Simulation summary

WC gives rhombohedral Hf3Al2B4 [#155] (+1.6% uniaxial strain along [1-100]) a N(E) within ~0.2 eV of EF of 0.131 states/eV per atom.

HSE06 gives rhombohedral PdSnTe2 [#166] a N(E) within ~0.2 eV of EF of 0.463 states/eV per atom and a mean Fermi velocity ⟨vF⟩ of 9.590 10⁵ m/s.

TPSS predicts that tetragonal Al4Ga [#87] (on the lattice of Al4Si) has a N(E) within ~0.2 eV of EF of 0.369 states/eV per atom.

r2SCAN+SOC predicts that hexagonal NiGaO3 [#194] has a N(E) within ~0.2 eV of EF of 0.236 states/eV per atom, a largest single-site spin moment (m_max) of 1.000 μB and a maximum absolute local orbital moment of 0.047 μB.

OFR2 predicts that rhombohedral TaW4 [#166] (-1% biaxial strain in the (11-20) plane) has a N(E) within ~0.2 eV of EF of 0.382 states/eV per atom, a total energy per atom referenced to zero strain of 4.972 meV atom⁻¹ and a mean in-plane stress σ∥ (positive = tensile) of -5.039 GPa.

LDA gives tetragonal LuNi2Si2 [#139] (+2% uniaxial strain along [100]) a N(E) within ~0.2 eV of EF of 0.581 states/eV per atom.

LDA predicts that tetragonal Ti4NbCu3 [#123] has a N(E) within ~0.2 eV of EF of 1.372 states/eV per atom, a spin polarisation near the Fermi level of -0.75 % and a largest single-site spin moment (m_max) of 0.437 μB.

LDA gives hexagonal Ti2RuPtGa2 [#187] a N(E) within ~0.2 eV of EF of 0.554 states/eV per atom.

PBEsol+SOC gives AuCd-type NbPt (+3.6% shear strain between [010] and [001]) a N(E) within ~0.2 eV of EF of 0.878 states/eV per atom and a mean Fermi velocity ⟨vF⟩ of 3.806 10⁵ m/s.

PBEsol gives hexagonal LaRh2Zn3 [#191] a N(E) within ~0.2 eV of EF of 0.526 states/eV per atom, a Voigt–Reuss–Hill shear modulus of 38.81 GPa, an aggregate Young's modulus Y (VRH) of 105.4 GPa, an elastic constant C11 of 147.9 GPa, an elastic constant C12 of 97.27 GPa and an elastic constant C13 of 105.5 GPa.

optB86b-vdW gives orthorhombic Y2Rh4AlGa3 [#38] a N(E) within ~0.2 eV of EF of 0.503 states/eV per atom.

optB86b-vdW gives tetragonal MgPd5Se [#123] (on the lattice of MgPd5Te) a N(E) within ~0.2 eV of EF of 0.325 states/eV per atom.